First-principles data

hexagonal La2O3 (space group P-3m1), Hf on La's site next to a vacancy of O
functional: HSE
remark: a level of Hf_La(0) may be missing
pair binding energy for neutral pair from neutral constituents (positive if bound): 0.03 eV

Tl3Fe2Cl9 (space group P-3m1)
functional: r2SCAN+U+rVV10
magnetic moment per atom: 0.00 μB/atom

monoclinic Nb6C5 (space group C2/m), (010) surface, ending in half a plane of Nb2C over 2 C
functional: r²SCAN
Δz of surface Nb (positive away from the slab center): -0.22 Å
Δz of surface C (positive away from the slab center): -0.12 Å

Cd2HgS3 (space group Cc), In_Cd center, site 4a at 0.5 0.08 0.5
functional: HSE
trap level E_t − E_v (+/0): 1.51 eV
trap depth E_c − E_t (+/0): 0.01 eV

AuPr2P3 (space group Pnma), (0 0 1) face, outermost layer Pr, subsurface 2 P
functional: r²SCAN
Δz of surface Pr (positive away from the slab center): -0.81 Å

Ta2Ba4O9 (space group P63/m), small hole polaron
functional: r²SCAN
self-trapping energy E_ST: 0.89 eV
height of the level above the top of the valence band: 2.40 eV
lattice distortion energy: 1.51 eV

tetragonal lanthanum orthovanadate (space group I41/amd), H_i center
functional: r2SCAN with HSE06 band edges
zero-phonon energy for hole capture at a centre of charge 0: 3.55 eV
relaxation energy for hole capture in charge state 0: 1.16 eV
⟨ħω⟩ (h⁺ capture, initial q = 0): 80 meV
S (Huang–Rhys, lower bound) for h⁺ capture at q = 0: 14.6
classical barrier height E_b for nonradiative h⁺ capture at q = 0: 1.22 eV
emission peak energy for radiative hole capture in charge state 0: 2.39 eV

Mg3Te2Se (space group Cc), V_Se center
functional: HSE
trap level E_t − E_v (2+/0): 1.56 eV
trap depth E_c − E_t (2+/0): 1.64 eV
trap level E_t − E_v (0/-): 2.98 eV
trap depth E_c − E_t (0/-): 0.22 eV

(La0.375Lu0.625)2O3 (space group Ia-3), configurationally random alloy
functional: r²SCAN
V/N: 15.4 Å³ per atom

4H-SiC (space group P63mc), O on C's site next to S on C's site
functional: HSE
pair binding energy for (O_C-S_C)^2+ from O_C^0 + S_C^2+ (positive if bound): 1.18 eV
pair binding energy for (O_C-S_C)^+ from O_C^0 + S_C^+ (positive if bound): 1.05 eV
pair binding energy for (O_C-S_C)^0 from O_C^0 + S_C^0 (positive if bound): 0.96 eV

Ga3Ba3N5 (space group C2/c), (0 0 1) face, outermost layer half a plane of Ba, subsurface N
functional: r²SCAN
surface energy per unit area: 0.85 J m-2

Au2SrO4 (space group I41/a), Co_Sr center, in equilibrium with the phases into which the crystal would decompose
functional: r2SCAN with HSE06 band edges
formation energy for E_F in the middle of the band gap: 3.81 eV